Calculated properties

Q: What does HSE give for orthorhombic ordered Mg0.25Cd0.75Se0.75Te0.25 (space group Pmm2) (biaxially strained by -1% in the (001) plane)?
A: The calculated energy band gap is 0.00 eV.

Q: What does GW (G₀W₀@PBE) give for trigonal Al2GaScO6 (space group P-3m1) (+3% uniaxial deformation along [0001])?
A: The calculated energy band gap is 5.41 eV.

Task: estimate the GGA-PBEsol result for orthorhombic AlIn2As3 (space group Cmcm) (at the lattice parameters of In2AlSb3).
Answer: calculated energy band gap 0.00 eV

Task: estimate the HSE result for tetragonal ordered PbZnSe0.5Te1.5 (space group P-4m2) (external pressure of 1.5 GPa).
Answer: calculated energy band gap 0.31 eV

Task: estimate the r²SCAN result for HfFe6Ge4Si2 (space group P6/mmm).
Answer: calculated energy band gap 0.00 eV

Task: estimate the r²SCANh result for trigonal GaMnInCl6 (space group P312) (FM state).
Answer: calculated energy band gap 2.84 eV

Q: What does HSE give for monoclinic CuCaSbTe3 (space group P21/m)?
A: The calculated energy band gap is 1.13 eV.

Q: What does HSEsol give for orthorhombic NiZn7Pt (space group Fmm2)?
A: The calculated energy band gap is 0.00 eV.

Task: estimate the LDA result for trigonal TiV2Si2C5 (space group P3m1) (biaxially strained by +0.5% in the (0001) plane).
Answer: calculated energy band gap 0.00 eV

Task: estimate the r²SCAN result for tetragonal Ni2ZrSi2 (space group I4/mmm) (+2% biaxial (001) strain at constant perpendicular cell length).
Answer: calculated energy band gap 0.00 eV

Q: What does SOGGA11-X give for rhombohedral K3TeO3F3 (space group R3) (biaxially strained by +3% in the (0001) plane)?
A: The calculated energy band gap is 6.66 eV.

Task: estimate the HSE06+D3(BJ) result for C4H5NO4S (space group P-1) (-1% biaxial strain in the (100) plane).
Answer: calculated energy band gap 4.85 eV